Simulation summary

- Ba3SnS4 (Pmm2), at 6 GPa: HSE theoretical band gap E_g 1.45 eV
- rocksalt ZnO (Fm3̄m), -0.75% biaxial strain in the (110) plane: DD-RSH-CAM theoretical band gap E_g 3.75 eV [measured: unstrained ZnO (phase not stated): band gap 3.35 eV (bulk, listed as optical band gap)]